DFT results

dicalcium cuprate [Immm, no. 71], arsenic on the oxygen site (AsO) (next to 1 Cu), 1 out of 15 by PBEsol → N(E) within ~0.4 eV of EF 0.249 states/eV per atom
B1 C2 La1 Y1 [I4mm, no. 107], neutral lanthanum antisite on the yttrium site (LaY), supercell size: 25 atoms by HSE06 → N(E) within ~0.4 eV of EF 0.220 states/eV per atom